Al in place of one N atom 4.8 Å below the N-terminated ε-TaN(10-11) surface
functional: rev-vdW-DF2
remark: this method missed its lab check on pure metals
substitution energy (Al taken from solid Al, N returned to gaseous NH3 minus 3/2 H2): 8.13 eV

amorphous Ru₅₀Ta₅₀ with one Ru atom replaced by Au, avg. over sites
functional: r2SCAN
remark: not checked against measurements; a learned potential made the glass; only 2 sites gave a value
substitutional formation energy referenced to bulk Au and bulk Ru: 0.55 eV

substitutional Mo at the Sc site 2.6 Å below the Al/Sc-terminated Al₃Sc(111) surface
functional: BEEF-vdW on rescaled rev-vdW-DF2 geometries
remark: the same calculation in rev-vdW-DF2 missed its lab check on pure metals; run without spin, though it may be magnetic
E_sub (Mo replacing Sc, solid Mo and Sc as references): 0.87 eV
seg. energy (ref. like site at depth 4.9 Å, negative favors this site): -0.43 eV

IrSi(011) slab with one I atom substituted at the Ir site 3.5 Å below its Si-terminated surface, indexed with b < a < c
functional: rev-vdW-DF2
remark: this method missed its lab check on pure metals; a whole plane shifted sideways, so it may depend on the slab's size; metastable, as a structure with a displaced host atom lies lower
formation energy of substitutional I on the Ir site relative to HI(g) − 1/2 H₂(g) and Ir(s): 4.29 eV